DFT results

At the DFT-PBE level, KBaNbSe$_4$ (No. 11) shows a ΔH$_f$ of -1.31 eV atom⁻¹.

According to r2SCAN+rVV10, CaIBr (Pnma) has a ΔH$_f$ of -2.07 eV atom⁻¹.

At the r2SCANh level, BeScAlS$_4$ (No. 62) shows a ΔH$_f$ of -1.59 eV atom⁻¹.

At the r2SCAN+rVV10 level, K$_2$TlInTe$_4$ (No. 121) shows a ΔH$_f$ of -0.77 eV atom⁻¹.

According to DFT-HSE06, tetragonal strontium magnesium tungstate has a calculated band-gap energy of 4.48 eV. In experiments on Sr2MgWO6 (I4/m), the optical gap is 3.6 eV (onset of absorption, approximate).

According to r2SCAN+rVV10, Ti$_2$Br$_3$F$_3$ (No. 38) has a ΔH$_f$ of -2.51 eV atom⁻¹.

According to r2SCAN+rVV10, KNi$_2$Se$_2$ (No. 139) has a largest atom-resolved magnetic moment of 0.94 μ_B, a volume magnetization μ$_{0M}$ of 0.27 T, a spin polarization ratio at the Fermi energy (absolute value) of 26 % and an energy of the lowest non-ferromagnetic order relative to the ferromagnetic state of 7 meV per magnetic atom.

At the DFT-r2SCAN level, Au4BrCl3 (Pmm2) shows a r2SCAN high-frequency relative permittivity of 5.01.

At the r2SCAN+U level, CrAsO$_4$ (chromic arsenate) (No. 65) shows a bulk modulus K of 241 GPa.

At the r2SCAN+U level, NaLiCrO$_3$ (No. 70) shows a cell volume per atom of 9.4 Å3/atom.

According to DFT-HSE06, Cu$_2$In$_2$SiS$_6$ (No. 9) has a cell volume per atom of 21.2 Å3/atom.

According to DFT-HSE06, RbBi$_2$F$_7$ (No. 164) has a calculated band-gap energy of 6.34 eV.